Calculated properties

bixbyite indium oxide, Mo–Mg complex (MoIn–MgIn), charge +1, spin 1/2, on the In site with 6 O at a mean 2.18 Å and the In site with 6 O at a mean 2.19 Å, about C1 symmetry, nucleus: In with 6 O at 2.10 to 2.39 Å, 3.39 Å from the atom with the most spin
functional: hybrid DFT (HSE06)
remark: rough, as it's sensitive to the k-mesh; the isotropic part lacks core polarization
isotropic ¹¹⁵In hyperfine coupling a: 57.7 MHz
axial ¹¹⁵In hyperfine coupling b (A∥ = a + 2b): 0.89 MHz